Computed values

- trigonal barium disilicide (P-3m1, no. 164), neutral interstitial C atom, 27-atom host supercell: HSE DOS within ~0.4 eV of EF 0.285 states/eV per atom
- TlY3 (R-3m, no. 166), Hg at the Tl position, biaxial ε∥ = +0.75% on (111), doping level 1/9: r²SCAN DOS within ~0.4 eV of EF 1.234 states/eV per atom
- Ge8S3Te5 (Pm), Sb substituting for Te (site 1 of 5), 1 in 10: GGA-PBEsol (remark: doubtful) ΔE_sub 0.61 eV
- CoMnS2 (P-4m2, no. 115), freestanding sheet, 1L nanosheet: r2SCAN+D3(BJ) cleavage energy Ecl 0.44 J m-2